Relaxed structures from a DFT study of a Ge dangling bond (backed by three Ge) near the interface of Al2O3 on Ge(001)

They can include metastable forms and reference structures, such as a clean host or a free molecule. Learned potentials proposed many of the starting structures, and made any amorphous part.

A reaction's end (Al52Ge96H5O90, charge -1), relaxed in r2SCAN:
243
Lattice="11.3521 0 0 0 11.3521 0 0.9681 0.4424 29.8057" pbc="T T T"
O 8.391 8.625 0.029
Ge 4.418 4.217 0.431
Ge 2.112 1.935 0.527
Ge 5.042 10.572 0.486
Ge 7.488 1.411 0.697
Ge 7.068 7.405 0.665
Ge 10.711 4.785 0.84
Ge 1.098 6.516 0.833
Ge 9.769 9.562 0.831
H 8.155 6.311 1.315
Ge 3.376 0.294 1.906
Ge 6.016 2.955 1.91
Ge 3.141 5.743 1.93
Ge 0.397 2.96 1.974
Ge 0.22 8.437 2.074
Ge 5.829 8.916 2.11
Ge 8.804 11.37 2.159
Ge 9.17 5.608 2.442
Ge 1.768 10.088 3.228
Ge 10.314 1.505 3.397
Ge 4.498 7.258 3.357
Ge 4.686 1.586 3.498
Ge 1.833 4.311 3.482
Ge 7.384 4.335 3.457
Ge 7.404 10.032 3.607
Ge 10.319 7.241 3.762
Ge 0.4 0.111 4.796
Ge 8.845 2.909 4.825
Ge 5.981 5.85 4.801
Ge 3.104 8.669 4.779
Ge 3.227 2.943 4.92
Ge 6.032 0.151 4.951
Ge 0.434 5.74 4.956
Ge 8.82 8.645 5.031
Ge 4.55 10.05 6.247
Ge 1.779 1.518 6.292
Ge 10.268 4.338 6.263
Ge 4.616 4.42 6.287
Ge 1.787 7.235 6.323
Ge 7.383 7.19 6.339
Ge 10.307 10.101 6.302
Ge 7.464 1.548 6.35
Ge 8.889 0.135 7.742
Ge 0.329 2.945 7.69
Ge 6.023 2.996 7.709
Ge 3.211 5.818 7.721
Ge 8.855 5.764 7.691
Ge 0.323 8.633 7.707
Ge 5.967 8.654 7.699
Ge 3.183 11.454 7.706
Ge 4.599 1.548 9.117
Ge 1.751 4.387 9.107
Ge 7.45 4.377 9.132
Ge 4.593 7.235 9.141
Ge 10.244 7.21 9.131
Ge 1.744 10.054 9.103
Ge 7.422 10.058 9.118
Ge 10.288 1.558 9.152
Ge 3.129 2.929 10.525
Ge 6.047 5.83 10.502
Ge 11.688 5.803 10.547
Ge 3.137 8.64 10.514
Ge 8.815 8.629 10.547
Ge 0.368 11.487 10.522
Ge 6.043 0.16 10.55
Ge 8.848 2.96 10.554
Ge 4.597 4.391 11.827
Ge 4.544 10.081 11.882
Ge 10.258 10.108 11.888
Ge 1.725 1.521 12.024
Ge 7.468 1.56 12.026
Ge 10.288 4.346 11.963
Ge 7.392 7.215 11.994
Ge 1.727 7.268 11.979
Ge 5.963 3.041 13.316
Ge 3.207 5.777 13.253
Ge 8.864 5.777 13.34
Ge 5.898 8.671 13.312
Ge 11.649 8.764 13.353
Ge 3.173 11.43 13.402
Ge 8.981 11.509 13.418
Ge 11.581 2.86 13.463
Ge 1.831 4.312 14.633
Ge 7.38 10.095 14.605
Ge 4.678 1.49 14.736
Ge 10.221 7.308 14.694
Ge 7.477 4.327 14.78
Ge 4.493 7.213 14.755
Ge 1.66 10.157 14.915
Ge 10.146 1.626 15.15
Ge 11.791 5.876 15.824
Ge 6.481 0.498 15.983
Ge 6.278 6.063 15.979
Ge 8.577 8.578 16.026
Ge 3.127 2.794 16.096
Ge 2.787 8.362 16.148
Ge 7.961 2.477 16.362
Ge 0.583 0.441 16.558
O 7.478 7.245 16.675
O 1.508 7.059 16.829
H 11.064 5.177 16.988
O 1.781 1.915 17.085
O 6.375 3.148 17.366
O 9.103 9.509 17.382
H 5.977 11.508 17.372
O 3.571 9.14 17.469
O 3.584 3.562 17.639
O 5.775 5.858 17.709
O 8.705 2.332 18.056
O 11.709 11.003 18.078
O 6.47 9.158 18.186
Al 5.245 4.232 18.38
Al 6.592 7.353 18.531
Al 1.838 3.15 18.554
Al 0.988 6.762 18.58
Al 4.778 9.184 18.681
O 1.678 5.09 18.803
Al 7.039 2.422 18.962
O 11.405 3.059 18.967
Al 8.335 9.377 18.979
O 5.756 1.301 19.218
O 1.257 8.329 19.193
O 10.742 6.21 19.313
O 8.128 7.581 19.381
Al 11.684 9.784 19.373
Al 9.859 2.223 19.522
O 5.047 7.684 19.566
O 6.606 3.965 19.72
O 4.357 4.777 19.813
O 10.049 9.17 19.832
O 4.444 10.407 19.912
Al 11.192 4.58 20.015
O 7.686 10.665 20.033
O 2.481 3.009 20.209
Al 6.005 11.31 20.207
O 8.091 1.89 20.334
Al 2.702 4.924 20.323
Al 9.777 7.437 20.31
O 10.246 0.698 20.537
O 9.756 3.743 20.665
O 1.339 10.707 20.681
Al 5.611 4.426 21.122
O 2.946 6.572 21.079
Al 3.076 10.486 21.065
Al 8.529 0.32 21.335
O 1.049 4.962 21.272
Al 4.513 7.503 21.259
Al 11.599 0.448 21.639
Al 8.389 3.127 21.586
O 5.64 6.126 21.679
O 11.155 7.374 21.702
O 8.764 6.971 21.791
Al 2.696 2.394 21.857
Al 1.383 6.61 21.916
O 3.422 0.66 21.999
O 4.546 3.297 22.043
O 3.482 9.001 21.978
O 6.242 11.532 21.983
O 6.225 8.517 22.083
Al 7.06 6.983 22.249
O 0.939 1.905 22.309
O 7.239 4.21 22.322
O 8.799 1.68 22.558
O 8.476 10.344 22.659
Al 4.879 0.606 23.047
Al 10.019 7.101 23.035
Al 6.732 9.874 23.091
O 11.246 10.899 23.139
O 2.547 3.259 23.479
O 1.693 6.697 23.58
Al 3.807 9.081 23.737
Al 4.268 3.458 23.79
O 5.074 10.379 23.842
O 7.379 6.438 23.913
Al 0.87 2.7 24.043
Al 9.735 10.257 23.958
Al 7.082 4.59 24.08
O 9.992 8.464 24.138
O 10.355 5.782 24.211
O 4.79 1.829 24.299
Al 8.835 1.845 24.269
O 4.381 7.589 24.312
O 10.262 2.904 24.42
O 5.268 4.775 24.485
Al 1.014 10.922 24.55
O 7.341 2.768 24.559
O 2.551 10.024 24.632
Al 12.1 5.919 24.714
O 7.095 9.124 24.809
O 1.286 1.239 25.045
O 8.994 11.579 24.975
O 0.85 4.238 25.177
Al 7.593 7.467 25.335
Al 9.896 4.409 25.386
Al 4.822 6.335 25.374
O 11.177 10.074 25.563
O 8.117 4.722 25.66
Al 10.681 8.257 25.908
Al 5.128 1.475 26.044
O 11.977 6.977 26.125
O 6.537 0.393 26.152
Al 6.383 9.988 26.25
Al 7.263 3.249 26.32
O 9.009 7.643 26.348
O 6.256 6.868 26.375
Al 3.208 10.147 26.365
O 3.681 0.578 26.454
O 2.727 3.09 26.655
O 3.713 5.874 26.68
Al 8.361 11.689 26.713
Al 2.082 1.437 26.766
O 5.611 2.989 26.792
O 8.469 2.156 26.913
O 2.713 8.503 26.946
O 4.847 9.596 26.94
Al 0.875 3.84 26.958
O 10.414 4.061 27.04
O 1.647 10.973 27.23
Al 2.086 6.83 27.267
O 7.89 9.987 27.276
Al 11.22 10.562 27.428
O 11.898 2.168 27.48
Al 3.434 4.345 27.601
O 10.663 8.899 27.621
O 9.953 11.748 27.558
Al 10.106 2.276 27.76
O 1.74 5.087 27.865
Al 8.929 8.669 27.899
Al 6.256 6.787 28.163
Al 3.799 8.608 28.435
O 7.803 7.523 28.685
O 6.2 5.15 28.775
O 2.538 1.352 29.015
O 2.433 7.357 28.969
O 5.119 7.697 29.034
H 5.599 10.399 28.979
Al 2.062 11.031 29.014
O 3.946 3.764 29.327
H 10.938 5.011 29.34
O 11.7 10.71 29.302
O 9.601 2.586 29.429
O 3.257 9.93 29.443
O 7.309 0.751 29.67

A reaction's end (Al52Ge96H5O90, charge -1), relaxed in r2SCAN:
243
Lattice="11.3521 0 0 0 11.3521 0 0.9681 0.4424 29.8057" pbc="T T T"
O 8.527 8.717 0.083
Ge 10.524 4.623 0.398
Ge 4.391 4.234 0.493
Ge 5.045 10.531 0.454
Ge 2.042 1.963 0.57
Ge 7.478 1.407 0.703
Ge 0.973 6.387 0.793
Ge 7.491 7.385 0.84
Ge 9.891 9.669 0.886
Ge 3.362 0.294 1.891
Ge 5.976 2.925 1.925
Ge 3.064 5.758 1.938
Ge 0.306 3.082 1.976
Ge 8.935 5.727 1.999
Ge 0.261 8.4 2.046
Ge 5.879 8.765 2.002
Ge 8.809 0.056 2.191
Ge 1.751 10.085 3.209
Ge 7.367 4.412 3.349
Ge 4.481 7.232 3.337
Ge 10.331 1.538 3.398
Ge 4.645 1.572 3.503
Ge 1.813 4.298 3.491
Ge 10.169 7.174 3.575
Ge 7.366 9.997 3.55
Ge 0.381 0.103 4.787
Ge 8.819 2.961 4.768
Ge 5.955 5.835 4.778
Ge 3.094 8.667 4.759
Ge 6.003 0.12 4.914
Ge 3.204 2.936 4.927
Ge 0.328 5.735 4.852
Ge 8.801 8.621 4.958
Ge 10.234 4.349 6.245
Ge 1.706 7.228 6.234
Ge 4.531 10.04 6.239
Ge 1.754 1.506 6.285
Ge 7.441 1.558 6.273
Ge 4.597 4.413 6.275
Ge 7.363 7.191 6.297
Ge 10.272 10.078 6.258
Ge 8.86 0.142 7.687
Ge 0.297 2.942 7.666
Ge 6.011 2.981 7.682
Ge 3.145 5.821 7.661
Ge 8.826 5.773 7.67
Ge 0.295 8.629 7.677
Ge 5.951 8.643 7.676
Ge 3.159 11.445 7.696
Ge 4.581 1.539 9.099
Ge 10.255 1.554 9.121
Ge 1.717 4.387 9.082
Ge 7.436 4.369 9.105
Ge 4.546 7.232 9.093
Ge 10.223 7.206 9.11
Ge 1.719 10.043 9.084
Ge 7.399 10.065 9.085
Ge 3.107 2.929 10.503
Ge 8.828 2.957 10.539
Ge 6.003 5.817 10.457
Ge 11.663 5.801 10.538
Ge 3.114 8.633 10.497
Ge 8.797 8.637 10.522
Ge 6.024 11.507 10.538
Ge 11.69 11.482 10.495
Ge 4.574 4.388 11.812
Ge 7.359 7.208 11.949
Ge 4.523 10.074 11.868
Ge 10.239 10.107 11.877
Ge 1.699 1.516 11.998
Ge 7.45 1.557 12.012
Ge 10.268 4.341 11.956
Ge 1.71 7.264 11.968
Ge 3.188 5.773 13.248
Ge 5.945 3.039 13.303
Ge 8.837 5.776 13.321
Ge 5.881 8.665 13.298
Ge 11.632 8.762 13.347
Ge 3.153 11.429 13.387
Ge 8.963 11.508 13.411
Ge 11.568 2.858 13.457
Ge 1.815 4.311 14.634
Ge 7.364 10.09 14.598
Ge 4.659 1.492 14.723
Ge 4.48 7.208 14.749
Ge 10.199 7.305 14.682
Ge 7.456 4.326 14.773
Ge 1.647 10.157 14.911
Ge 10.132 1.624 15.146
Ge 11.773 5.879 15.823
Ge 6.461 0.496 15.975
Ge 6.264 6.062 15.984
Ge 8.565 8.578 16.026
Ge 3.116 2.793 16.1
Ge 2.781 8.364 16.146
Ge 7.941 2.478 16.366
Ge 0.572 0.44 16.562
O 7.467 7.244 16.676
O 1.496 7.063 16.824
H 11.051 5.186 16.993
O 1.773 1.914 17.088
O 6.376 3.146 17.373
O 9.101 9.505 17.38
H 5.959 11.515 17.367
O 3.579 9.131 17.466
O 3.584 3.555 17.644
O 5.772 5.856 17.716
O 8.704 2.329 18.056
O 11.711 11.002 18.083
O 6.472 9.161 18.193
Al 5.246 4.23 18.391
Al 6.595 7.354 18.539
Al 1.84 3.15 18.565
Al 0.989 6.762 18.582
Al 4.779 9.184 18.687
O 1.684 5.093 18.805
Al 7.045 2.419 18.973
O 11.408 3.062 18.978
Al 8.343 9.377 18.985
O 5.769 1.287 19.218
O 1.265 8.329 19.192
O 10.746 6.211 19.324
O 8.134 7.581 19.386
Al 11.694 9.784 19.382
Al 9.862 2.223 19.533
O 5.053 7.685 19.574
O 6.605 3.961 19.727
O 4.362 4.782 19.824
O 10.058 9.169 19.833
O 4.45 10.401 19.926
Al 11.194 4.582 20.028
O 7.699 10.661 20.043
O 2.49 3.014 20.219
Al 6.015 11.302 20.217
O 8.1 1.894 20.344
Al 2.705 4.93 20.329
Al 9.78 7.439 20.323
O 10.254 0.7 20.551
O 9.761 3.744 20.677
O 1.352 10.704 20.693
Al 5.619 4.433 21.134
O 2.95 6.58 21.079
Al 3.09 10.483 21.09
O 1.055 4.969 21.277
Al 4.519 7.507 21.267
Al 8.532 0.319 21.352
Al 11.611 0.449 21.65
Al 8.398 3.126 21.604
O 5.645 6.133 21.696
O 11.161 7.382 21.714
O 8.767 6.981 21.81
Al 2.716 2.398 21.869
Al 1.39 6.617 21.923
O 3.442 0.662 22.012
O 3.501 8.997 22.006
O 6.262 11.541 21.989
O 4.563 3.305 22.062
O 6.237 8.523 22.103
O 0.957 1.907 22.314
O 7.254 4.224 22.333
Al 7.065 6.988 22.279
O 8.801 1.678 22.574
O 8.493 10.343 22.677
Al 4.901 0.614 23.061
Al 10.027 7.113 23.051
Al 6.753 9.873 23.116
O 11.265 10.901 23.151
O 2.565 3.264 23.49
O 1.714 6.702 23.584
Al 4.286 3.469 23.814
Al 3.84 9.077 23.768
O 7.383 6.452 23.948
O 5.098 10.386 23.853
Al 0.886 2.703 24.046
Al 9.755 10.262 23.978
Al 7.097 4.597 24.095
O 10.37 5.79 24.218
O 9.998 8.466 24.168
O 4.811 1.836 24.316
Al 8.846 1.842 24.289
O 10.279 2.9 24.416
O 4.423 7.6 24.377
O 5.291 4.784 24.52
O 7.354 2.775 24.566
O 2.576 10.024 24.648
Al 1.039 10.925 24.563
Al 12.117 5.934 24.723
O 7.118 9.127 24.835
O 1.312 1.246 25.048
O 9.005 11.575 24.994
O 0.856 4.246 25.176
Al 9.92 4.405 25.378
Al 4.878 6.348 25.445
Al 7.616 7.475 25.376
O 11.195 10.089 25.575
O 8.143 4.725 25.665
Al 10.697 8.278 25.937
Al 5.156 1.477 26.063
O 12.001 7.002 26.126
O 6.561 0.389 26.177
Al 7.285 3.255 26.327
Al 6.405 9.982 26.28
O 9.021 7.663 26.399
Al 3.232 10.15 26.385
O 3.706 0.587 26.469
O 6.318 6.884 26.471
O 2.747 3.104 26.664
O 3.748 5.88 26.721
Al 8.375 11.685 26.738
Al 2.107 1.449 26.768
O 5.64 2.991 26.815
O 8.494 2.157 26.901
O 4.862 9.598 26.939
Al 0.887 3.842 26.955
O 10.426 4.06 27.035
O 2.727 8.516 26.98
O 1.673 10.987 27.231
Al 2.116 6.843 27.276
O 7.9 9.973 27.325
Al 11.245 10.593 27.447
O 11.911 2.171 27.478
Al 3.444 4.352 27.632
O 10.685 8.936 27.642
O 9.962 11.758 27.578
Al 10.117 2.284 27.769
O 1.747 5.098 27.845
Al 8.959 8.673 27.963
H 10.123 6.167 28.12
Al 6.357 6.829 28.288
H 10.527 6.697 28.45
Al 3.812 8.594 28.48
O 6.23 5.186 28.876
O 7.94 7.492 28.902
H 5.571 10.468 28.913
O 2.57 1.383 29.016
O 2.493 7.318 28.985
Al 2.107 11.062 29.01
O 5.191 7.772 29.073
O 11.746 10.796 29.308
O 9.576 2.602 29.427
O 3.94 3.776 29.376
O 3.275 9.943 29.455
O 7.332 0.716 29.68

A reaction's end (Al52Ge96H5O90, charge -1), relaxed in HSE06:
243
Lattice="11.3521 0 0 0 11.3521 0 0.9681 0.4424 29.8057" pbc="T T T"
O 8.544 8.75 0.086
Ge 1.583 2.267 0.165
Ge 4.38 4.21 0.465
Ge 4.933 10.63 0.493
Ge 7.451 1.425 0.683
Ge 1.069 6.542 0.819
Ge 7.444 7.489 0.835
Ge 10.593 4.861 0.866
Ge 9.897 9.713 0.877
Ge 3.152 0.485 1.754
Ge 5.937 2.914 1.933
Ge 3.086 5.741 1.954
Ge 5.806 8.833 2.002
Ge 0.293 3.054 2.146
Ge 8.811 5.891 2.126
Ge 0.257 8.483 2.099
Ge 8.779 0.081 2.186
Ge 1.798 10.154 3.206
Ge 7.319 4.4 3.372
Ge 4.471 7.255 3.35
Ge 4.564 1.531 3.457
Ge 10.252 1.53 3.486
Ge 7.344 10.011 3.549
Ge 1.81 4.351 3.55
Ge 10.189 7.242 3.637
Ge 0.374 0.098 4.806
Ge 8.767 2.977 4.824
Ge 5.929 5.846 4.796
Ge 3.07 8.685 4.77
Ge 5.968 0.141 4.899
Ge 3.2 2.931 4.931
Ge 0.32 5.772 4.91
Ge 8.777 8.66 4.99
Ge 4.52 10.051 6.243
Ge 1.732 1.523 6.296
Ge 7.388 1.561 6.3
Ge 4.572 4.421 6.288
Ge 10.213 4.365 6.27
Ge 7.344 7.202 6.311
Ge 1.704 7.261 6.273
Ge 10.258 10.102 6.287
Ge 8.834 0.159 7.706
Ge 0.281 2.954 7.683
Ge 5.976 2.991 7.708
Ge 3.13 5.831 7.683
Ge 8.806 5.789 7.69
Ge 0.278 8.649 7.705
Ge 5.934 8.658 7.688
Ge 3.146 11.457 7.7
Ge 4.558 1.544 9.12
Ge 10.238 1.564 9.136
Ge 1.704 4.394 9.1
Ge 7.416 4.377 9.119
Ge 4.537 7.242 9.107
Ge 10.208 7.217 9.13
Ge 1.71 10.06 9.1
Ge 7.385 10.071 9.102
Ge 3.089 2.933 10.523
Ge 5.991 5.828 10.473
Ge 3.102 8.64 10.509
Ge 8.783 8.644 10.542
Ge 11.677 11.495 10.508
Ge 6.011 0.16 10.552
Ge 8.811 2.963 10.552
Ge 11.651 5.808 10.552
Ge 4.563 4.394 11.822
Ge 4.513 10.077 11.88
Ge 10.232 10.114 11.888
Ge 1.685 1.522 12.016
Ge 7.439 1.56 12.026
Ge 10.257 4.343 11.964
Ge 7.35 7.211 11.967
Ge 1.699 7.27 11.981
Ge 5.937 3.046 13.31
Ge 3.176 5.774 13.258
Ge 8.83 5.777 13.333
Ge 5.869 8.666 13.31
Ge 11.626 8.77 13.358
Ge 3.144 11.433 13.395
Ge 8.957 11.512 13.422
Ge 11.552 2.861 13.47
Ge 1.801 4.313 14.645
Ge 7.356 10.093 14.603
Ge 4.651 1.5 14.723
Ge 10.191 7.311 14.688
Ge 7.452 4.323 14.782
Ge 4.475 7.203 14.757
Ge 1.652 10.154 14.921
Ge 10.13 1.617 15.16
Ge 11.772 5.894 15.835
Ge 6.456 0.504 15.973
Ge 6.264 6.06 15.995
Ge 8.554 8.579 16.032
Ge 3.106 2.791 16.105
Ge 2.786 8.359 16.159
Ge 7.942 2.476 16.373
Ge 0.58 0.435 16.564
O 7.46 7.248 16.669
O 1.508 7.064 16.822
H 11.051 5.217 17.016
O 1.771 1.906 17.084
O 6.384 3.142 17.374
O 9.103 9.497 17.379
H 5.946 11.516 17.361
O 3.599 9.119 17.466
O 3.585 3.541 17.643
O 5.789 5.847 17.721
O 8.713 2.333 18.052
O 11.718 10.986 18.074
O 6.485 9.154 18.201
Al 5.259 4.219 18.396
Al 6.608 7.351 18.543
Al 1.848 3.144 18.57
Al 0.996 6.75 18.585
Al 4.794 9.175 18.688
O 1.696 5.084 18.796
Al 7.057 2.405 18.971
O 11.416 3.057 18.976
Al 8.364 9.362 18.988
O 5.804 1.252 19.197
O 1.267 8.318 19.18
O 10.757 6.198 19.325
O 8.151 7.57 19.379
Al 11.706 9.775 19.377
Al 9.871 2.218 19.537
O 5.068 7.677 19.571
O 6.603 3.937 19.727
O 4.372 4.774 19.82
O 10.075 9.152 19.829
O 4.468 10.392 19.922
Al 11.204 4.57 20.026
O 7.725 10.647 20.043
O 2.5 3.007 20.219
Al 6.042 11.281 20.21
O 8.119 1.882 20.337
Al 2.715 4.92 20.321
Al 9.796 7.427 20.324
O 10.276 0.696 20.551
O 9.771 3.732 20.673
O 1.371 10.691 20.686
Al 5.628 4.424 21.132
O 2.956 6.571 21.067
Al 3.109 10.474 21.084
O 1.068 4.955 21.263
Al 4.528 7.491 21.259
Al 8.552 11.659 21.349
Al 11.634 0.437 21.649
Al 8.41 3.111 21.602
O 5.658 6.124 21.688
O 11.17 7.36 21.715
O 8.779 6.971 21.805
Al 2.736 2.389 21.871
Al 1.399 6.595 21.918
O 3.465 0.651 22
O 3.522 8.984 21.993
O 6.28 11.52 21.978
O 4.571 3.299 22.053
O 6.258 8.507 22.1
O 0.986 1.888 22.315
O 7.268 4.217 22.318
Al 7.077 6.973 22.277
O 8.818 1.664 22.564
O 8.51 10.331 22.667
Al 4.922 0.595 23.046
Al 10.034 7.093 23.049
Al 6.774 9.856 23.109
O 11.291 10.883 23.147
O 2.591 3.242 23.495
O 1.733 6.658 23.572
Al 4.313 3.451 23.805
Al 3.866 9.062 23.751
O 5.121 10.371 23.842
O 7.405 6.435 23.942
Al 9.777 10.245 23.959
Al 0.914 2.674 24.052
Al 7.122 4.58 24.083
O 10.381 5.774 24.21
O 9.998 8.452 24.16
O 4.846 1.819 24.294
Al 8.872 1.823 24.282
O 10.305 2.871 24.403
O 4.455 7.59 24.36
O 7.381 2.758 24.529
O 5.315 4.769 24.51
O 2.596 10.003 24.627
Al 1.06 10.911 24.565
Al 12.123 5.919 24.716
O 7.135 9.102 24.827
O 1.349 1.224 25.045
O 9.032 11.55 24.972
O 0.846 4.227 25.161
Al 9.954 4.373 25.369
Al 4.915 6.343 25.426
Al 7.65 7.456 25.37
O 8.173 4.694 25.641
O 11.206 10.072 25.566
Al 10.704 8.274 25.923
Al 5.192 1.449 26.04
O 12.009 7.033 26.08
O 6.588 11.703 26.15
Al 7.321 3.22 26.288
Al 6.422 9.953 26.269
O 3.73 0.573 26.427
O 9.048 7.637 26.405
Al 3.252 10.146 26.355
O 6.355 6.864 26.465
O 2.731 3.114 26.693
O 3.772 5.916 26.694
Al 8.398 11.646 26.705
Al 2.144 1.428 26.804
O 8.532 2.116 26.837
O 5.697 2.944 26.787
Al 0.889 3.815 26.942
O 4.877 9.585 26.935
O 10.435 4.031 27.035
O 2.753 8.521 26.963
Al 2.103 6.886 27.237
O 1.698 10.941 27.21
O 7.915 9.944 27.307
O 11.897 2.118 27.417
Al 11.267 10.574 27.436
Al 3.38 4.436 27.593
O 10.709 8.911 27.642
O 9.962 11.713 27.582
Al 10.12 2.249 27.744
O 1.702 5.179 27.723
Al 8.985 8.664 27.946
Al 6.407 6.803 28.282
Al 3.873 8.589 28.431
O 2.669 1.306 28.891
O 6.308 5.188 28.927
O 7.997 7.481 28.909
O 2.514 7.312 28.967
O 5.229 7.744 29.044
H 5.596 10.447 28.961
Al 2.153 11.01 28.988
H 1.512 3.47 29.128
O 3.921 3.893 29.3
H 11.045 4.941 29.291
O 11.783 10.793 29.303
O 9.559 2.571 29.394
O 3.295 9.882 29.459
O 7.291 0.73 29.722
